| formula | case | method | remark | coverage-induced shift of the transition-state energy from its clean-surface value, both relative to the gas phase [eV] |
|---|---|---|---|---|
| the reaction CH3CH2I* → CH3CHI* + H* on Mo(110) precovered with 1.7 C6H6 per nm² | 1.75 nm² cell | r2SCAN+rVV10//rev-vdW-DF2 | the same calculation in rev-vdW-DF2 missed its lab check on clean surfaces' barriers; the clean surface's value is doubtful; only an estimate, as no saddle converged; a reactant or product has no intact minimum; the clean surface's cell may differ in width; further bonds break past the saddle | -0.03 |
| the reaction (CH3)2NNH2* → N(CH3)2* + NH2* on Rh(111) precovered with 1.9 acac per nm² | 1.57 nm² cell, acac: acetylacetonate | RPBE//rev-vdW-DF2 | the clean surface's cell may differ in width | 0.49 |
| H elimination from adsorbed Ru(dmpd)2, Ru(dmpd)2* → Ru(CH3C(CH)CHC(CH2)CH3)(dmpd)* + H*, on Ru(0001) at a NH precoverage of 7.5 nm⁻² | 1.59 nm² cell, dmpd: 2,4-dimethylpentadienyl | r2SCAN+rVV10//rev-vdW-DF2 | the same calculation in rev-vdW-DF2 missed its lab check on clean surfaces' barriers; the layer has a lower arrangement that the search missed; it binds differently on the clean surface | 1.47 |
| the reaction Ir(CH2CHCH2)(CO)3* → Ir(CH2CHCH)(CO)3* + H* on Ir(111) precovered with 3.1 CH2CHCH2 per nm² | 1.61 nm² cell | rev-vdW-DF2 | this method missed its lab check on clean surfaces' barriers; the barrier may be far too high, as the path may not begin at the reactant's lowest pose; it binds differently on the clean surface | 0.99 |